- ordered Sn0.625Ge0.375 (space group P-43m), (001)-plane biaxial strain: +2.4%: PBE DOS within ~0.2 eV of E_F 0.093 states/eV per atom, strain energy E_s 7.471 meV per atom, half-trace of the in-plane stress tensor (compression negative) 1.482 GPa
- Ta3Te2Se (space group P-6m2): WC DOS within ~0.2 eV of E_F 0.795 states/eV per atom
- FePdNi2 (space group R3m): PBEsol DOS within ~0.2 eV of E_F 1.206 states/eV per atom, avg. Fermi velocity v_F 2.649 10⁵ m/s, spin polarisation in the vicinity of the Fermi level -67.70 %, largest atomic spin magnetic moment 2.690 Bohr magnetons
- Nb2Ti3N5 (space group I4/mmm), +3% [100] uniaxial strain, lateral dimensions fixed: PBEsol DOS within ~0.2 eV of E_F 0.460 states/eV per atom, strain energy E_s 14.09 meV per atom, uniaxial stress (tension positive) 14.83 GPa